{"formula": "tetragonal Bi3Pb7O2", "sg": "I4/mmm", "xc": "HSE", "remark": "doubtful", "electronic DOS in a window of about ±0.4 eV centered on the Fermi energy [states/eV per atom]": 0.284}
{"formula": "Ti7NbS8", "sg": "P-6m2", "xc": "GFN1-xTB (tight binding)", "electronic DOS in a window of about ±0.4 eV centered on the Fermi energy [states/eV per atom]": 2.493}
{"formula": "triclinic ScICl", "sg": "P1", "case": "(001)-plane biaxial strain: +0.75%", "xc": "SG4", "remark": "doubtful: the average over energy may be far from the value at the Fermi level itself, and can even change the other way", "electronic DOS in a window of about ±0.4 eV centered on the Fermi energy [states/eV per atom]": 0.682}
{"formula": "trigonal Sb2AlPAs2", "sg": "P3m1", "case": "at a pressure of 3 GPa", "xc": "r²SCAN", "electronic DOS in a window of about ±0.4 eV centered on the Fermi energy [states/eV per atom]": 0.215}